First-principles data

## MgHf2O5 in Cmcm, (001) face, 10.5 Å thick
DFT-PBE results
avg. NN distance rNN: 1.967 Å
extent of the slab's atomic coordinates along the surface normal: 9.422 Å
min. internuclear distance: 1.843 Å

## rock-salt CsCl in Fm-3m, (001) surface, 3.4 Å film
DFT-PBEsol results
avg. NN distance rNN: 3.442 Å
extent of the slab's atomic coordinates along the surface normal: 0.000 Å
min. internuclear distance: 3.442 Å

## CdGeAs2, (110) film, about 8 Å thick (on the ordered crystal's own axes), with N for the outermost As
DFT-PBEsol results
avg. NN distance rNN: 2.211 Å
distance between the outermost atomic planes: 6.346 Å
separation between a replacement atom and the closest atom in the rest of the thin film: 1.761 Å

## PtCoO2 in R-3m, (11-20) face, 7.0 Å thick
DFT-r2SCAN results
avg. NN distance rNN: 1.904 Å
extent of the slab's atomic coordinates along the surface normal: 5.680 Å
min. internuclear distance: 1.865 Å

## GeTe in Pnma, (001) surface, 8.5 Å film
DFT-PBE results
avg. NN distance rNN: 2.798 Å
extent of the slab's atomic coordinates along the surface normal: 6.718 Å
min. internuclear distance: 2.796 Å

## Ga3AsSb2 in I-4m2, (100) face, 8.5 Å thick
DFT-r2SCAN results
avg. NN distance rNN: 2.547 Å
extent of the slab's atomic coordinates along the surface normal: 7.006 Å
min. internuclear distance: 2.427 Å

## CdZnTe2 in P3m1, (11-20) face, 8.8 Å thick
DFT-PBEsol results
avg. NN distance rNN: 2.633 Å
extent of the slab's atomic coordinates along the surface normal: 7.361 Å
min. internuclear distance: 2.562 Å

## In2NP in P3m1, (11-20) face, 5.8 Å thick
DFT-PBE results
avg. NN distance rNN: 2.237 Å
extent of the slab's atomic coordinates along the surface normal: 4.717 Å
min. internuclear distance: 2.090 Å

## Bi4SeTe5 in P2/m, two-dimensional (2D) nanosheet, 2-layer-thick film
PBE+D3(BJ) results
avg. NN distance rNN: 3.066 Å
distance between the outermost atomic planes: 17.62 Å
mean layer spacing: 10.08 Å

## LiNbO3-type ZnGeO3, (11-20) face, 7.5 Å thick
DFT-PBEsol results
avg. NN distance rNN: 1.840 Å
extent of the slab's atomic coordinates along the surface normal: 7.159 Å
min. internuclear distance: 1.728 Å

## Bi2SSeTe in R3m, two-dimensional (2D) nanosheet, 3-layer-thick film
PBE+D3(BJ) results
avg. NN distance rNN: 2.944 Å
distance between the outermost atomic planes: 26.22 Å
mean layer spacing: 9.640 Å

## TaWMoSi6 in Fmm2, (100) face, 9.1 Å thick
DFT-r2SCAN results
avg. NN distance rNN: 2.556 Å
extent of the slab's atomic coordinates along the surface normal: 6.986 Å
min. internuclear distance: 2.493 Å